Simulation summary

an extra Ca atom in amorphous HfO2, Fermi level at mid-gap
functional: PBEsol on r²SCAN geometries
remark: not checked against measurements; a learned potential made the glass; this method may prefer other sites
preferred charge state: 2 e

non-crystalline In-Zn oxide of metal composition In:Zn = 5:1, In atom (neighbours O at 2.08, 2.13, 2.17 and 2.20 Å; H at 1.86 Å; nearest metal In at 3.15 Å; 1.86 Å from the defect) at an O vacancy holding one H (charge +1; as H on metal; the missing O was bonded to 3 In; nearest metals In at 2.0 Å, In at 2.0 Å, In at 2.2 Å, Zn at 3.3 Å and In at 3.6 Å)
functional: LAK on r²SCAN geometries
remark: such values missed their lab check, which had only other elements; a learned potential made the glass
C_Q(¹¹⁵In): 149 MHz
asymmetry η_Q of the quadrupole coupling tensor: 0.61